Q: What does transition-state theory on HSE06-D3(BJ)//r2SCAN+rVV10 give for the reaction O-H* + Hf(NMe2)4 → O-Hf(NMe2)3* + HNMe2 (Hf(NMe2)4 = tetrakis(dimethylamido)hafnium) at a full inhibitor layer of butyltrihydroxysilane (bound by Si(nBu)(OH)3 + H* → SiC4H11O2* + H2O; 2.8 per nm²), less one molecule per cell, on amorphous SiO2 with 4.1 OH per nm² (1.45 nm² cell, gas at 10 Pa) (remark: not checked against measurements; from a constrained structure, not a true saddle; one patch of a glass that a learned potential made; the slab has a lower form; with estimated vibrations)?
A: The log10 of the reverse rate constant in s⁻¹ (250 °C) is 2.9 and the log10 of the reaction probability per collision (250 °C) is 0.0.

Q: What does harmonic transition-state theory on optB88-vdW//rev-vdW-DF2 give for the reaction AlH(CH3)2I* → AlH(CH3)2* + I* on Al-terminated Al3Ti(110) (remark: the same calculation in rev-vdW-DF2 missed its lab check on barriers; a bond is so stretched that an adsorbate may be little more than its pieces; the path may not begin at the reactant's pose)?
A: The log10 of the forward rate constant in s⁻¹ (200 °C) is 9.8, the log10 of the forward rate constant in s⁻¹ (300 °C) is 10.2 and the log10 of the forward rate constant in s⁻¹ (400 °C) is 10.4.

Q: What does rev-vdW-DF2 give for the reaction CH3CH2CH2C* → CH3CH2CHC* + H* on Si-terminated NbSi2(10-12)?
A: The C-H distance in the transition state (breaking bond) is 1.63 Å, the magnitude of the transition state's imaginary frequency (rigid slab) is 820 cm-1, the net Bader charge on the adsorbate in the transition state is -1.56 e and the zero-point correction to the forward barrier is -0.17 eV.

Q: What does r2SCAN-D4//ωB97X-D3(BJ) give for the gas-phase ion-pair formation e⁻ + Zr(NHMe)(OMe)3 → Zr(OMe)3⁺ + NHMe⁻ + e⁻ (remark: not checked against measurements)?
A: The thermochemical threshold energy at 0 K is 9.25 eV.

Task: estimate the ωB97X-D3(BJ) result for gaseous SbO(OH)⁺ (doublet, cation of: hydroxooxoantimony).
Answer: Hirshfeld charge on the Sb atom 1.09 e, Hirshfeld charge on the lone O on the central Sb -0.09 e, Hirshfeld charge on the hydroxo ligand 0.00 e, Hirshfeld spin population on the Sb atom 0.01, Hirshfeld spin population on the lone O on the central Sb 0.94 and Hirshfeld spin population on the hydroxo ligand 0.04

Q: What does r²SCAN give for interstitial F next to interstitial F in wurtzite GaN (space group P63mc) (in its lowest form at each charge) (remark: not checked against measurements)?
A: The relaxation volume (charge -1, Fermi level at the valence band top) is 16.0 Å³, the relaxation volume (charge -1, Fermi level at the conduction band bottom) is 10.3 Å³, the slope of the formation energy with tensile biaxial strain in the (001) plane (charge -1, Fermi level at the valence band top) is -127 meV/%, the slope of the formation energy with tensile strain under uniaxial stress along [100] (charge -1, Fermi level at the valence band top, minimum over orientations) is -49 meV/% and the slope of the formation energy with tensile strain under uniaxial stress along [100] (charge -1, Fermi level at the valence band top, maximum over orientations) is -31 meV/%.

Q: What does HISS give for a bismuth dopant on a hafnium site in monoclinic HfO₂ (space group P2₁/c, No. 14) (spin magnetic moments of 1 and 0 μB in charge states 0 and -1, respectively) (remark: one charge is never the lowest (negative U); the host also self-traps holes; such values missed their lab check)?
A: The vertical emission energy if radiative (hole capture at charge -1) is 1.44 eV and the vertical photoionization energy (hole release from charge 0) is 3.53 eV.

Q: What does r²SCAN give for Zn/Ti co-substituted wurtzite AlN with cation-site fractions of 16.7% Zn and 16.7% Ti (cell and ions relaxed to zero stress, one Al₃₂Zn₈Ti₈N₄₈ SQS cell, single ferroelectric domain) (remark: not checked against measurements)?
A: The elastic constant C11 is 339 GPa, the elastic constant C12 is 140 GPa, the elastic constant C13 is 119 GPa, the elastic constant C33 is 298 GPa and the elastic constant C44 is 97 GPa.

Task: estimate the r2SCAN+rVV10//rev-vdW-DF2 result for BH2Br adsorbed on W(110) (remark: the same calculation in rev-vdW-DF2 missed its lab check).
Answer: adsorption energy (negative if bound) -3.43 eV and formation energy (against BH3(g), HBr(g) and H2(g)) -4.27 eV

Q: What does PBEsol ΔSCF on r2SCAN+rVV10 geometries give for a Ga atom (in CH3Ga; bonded to C, and to 3 O of the surface) of reacted GaMe3 (split into CH3Ga (on O) and 2 × CH3 (on Al)) on pristine α-Al₂O₃(0001) (surface coverage 0.73 nm⁻²) (remark: not checked against measurements; other products may be lower)?
A: The core-level Ga 2p3/2 binding-energy shift (relative to Ga bonded to 3 C in gaseous GaMe3) is -0.31 eV.

Q: What does LDA give for perovskite BaTiO₃:Sn (7 Sn_Ti per 8 f.u.) (one quasi-random cell, stress-free, space group Pm-3m, pseudocubic axes a ≤ b ≤ c) (remark: the same calculation in r2SCAN+rVV10 missed its lab check)?
A: The soft-mode frequency along a is 128 cm-1, the soft-mode frequency along b is 128 cm-1, the soft-mode frequency along c is 128 cm-1, the soft-mode share of the ionic permittivity along a is 0.16, the soft-mode share of the ionic permittivity along b is 0.16 and the soft-mode share of the ionic permittivity along c is 0.16.

Task: estimate the r2SCAN+rVV10 result for a 2-atom Mo cluster adsorbed on H-passivated Si(100)-2×1, one H bonded to every dimer atom (putative ground state, reactive adsorption included) (remark: this method missed its lab check; it reacts with the surface, and a lower structure may well be missing).
Answer: energy per atom relative to the bulk metal 2.88 eV and binding energy per atom against free atoms (positive if bound) 3.10 eV